Simulation summary

tetragonal LiAgCl2 [I41/amd], Ni-on-Ag substitution, 1/8 substitution / DFT-LDA / cell parameter a 5.152 Å / unit cell dimension c 10.51 Å / average distance from the dopant site to its 6 nearest neighbors 2.516 Å / relative change in volume per atom -1.716 %
rhombohedral Sn3SiO8 [R-3] / DFT (PBE) / cell parameter a 6.972 Å / unit cell dimension c 8.909 Å
WCrSi4 [Cmmm] / DFT (PBE) / cell parameter a 4.484 Å / b-axis lattice constant 7.724 Å / unit cell dimension c 4.476 Å / crystallographic density Dx 7.460 g/cm³ / average nearest-neighbor distance ⟨dNN⟩ 2.550 Å / shortest nearest-neighbor distance 2.510 Å
tetragonal CuSn3O4 [P4mm] / rev-vdW-DF2 / cell parameter a 3.845 Å / unit cell dimension c 9.047 Å / crystallographic density Dx 6.006 g/cm³ / average nearest-neighbor distance ⟨dNN⟩ 2.136 Å / average distance d_avg from Cu to the 4 nearest atoms 1.956 Å
hexagonal VPBr [P63mc], Se-on-Br substitution, 1/8 substitution / PBE+D3(BJ) / cell parameter a 3.278 Å / unit cell dimension c 11.57 Å / average distance from the dopant site to its 3 nearest neighbors 2.509 Å / relative change in volume per atom -1.145 %
BiSbBr6 [R3] / PBE+D3(BJ) / cell parameter a 7.070 Å / unit cell dimension c 19.10 Å
monoclinic Co3ZnF8 [P2/m] / DFT (PBE) / cell parameter a 4.742 Å / b-axis lattice constant 3.223 Å / unit cell dimension c 9.482 Å / crystallographic density Dx 4.516 g/cm³ / average nearest-neighbor distance ⟨dNN⟩ 2.036 Å / angle between the a and c axes of the conventional cell 90.06 deg
trigonal In2NAs [P3m1], S-on-N substitution, 1/9 substitution / DFT (PBEsol) / cell parameter a 3.939 Å / unit cell dimension c 6.533 Å / average distance from the dopant site to its 4 nearest neighbors 2.676 Å / relative change in volume per atom 3.382 %